{"formula": "Mg2ZnO3", "sg": "P-3m1", "case": "Na substituting for Mg, 1 in 8", "xc": "r2SCAN+D4", "total magnetization of the cell [Bohr magnetons]": 1, "maximum atom-resolved spin moment [Bohr magnetons]": 0.168}